DFT results

At the revM06 level, LaAuSe2 in Pc shows a computed direct band gap of 4.281 eV.

At the r²SCAN level, tetragonal Ta₇Co in I4/mmm shows a computed electronic band gap of 0.00 eV.